Simulation summary

[GGA-PBE] Ca2 O6 Te1 V1 in #12: average of the 6 shortest interatomic distances from the V site = 1.963 Å
[r²SCAN] V2Ta3C5 in C2/m: average of the 6 shortest interatomic distances from the V site = 2.167 Å